Computed values

Crystal & Case & Method & Remark & IR intensity per cell with the field normal to the surface [km/mol] \\
\hline
otherwise H-covered Si(110) & band of the Si-Si stretch of SiH3 bonded to Si (mixed with the motion of the slab's own bonds; one mode per cell) at the reacting site after the step SiH4(g) → SiH3* + H* (at two bonded surface atoms (bare Si and bare Si)), 1.3 nm² cell & DFT (PBEsol) & not checked against measurements; the product may have lower forms; less sure, as it couples to atoms that were held & 0.2 \\
α-cristobalite SiO2(101) with 4.9 single silanols per nm² & band of the Si-O stretch of OH bonded to Si (mixed with the motion of the slab's own bonds; one mode per cell) at the reacting site before the step O-SiH3* + H2O → O-SiH2(OH)* + H2 (earlier: SiH3(NiPr2) binds at O-H and loses NiPr2 as HNiPr2), 1.6 nm² cell & rev-vdW-DF2 & not checked against measurements & 23 \\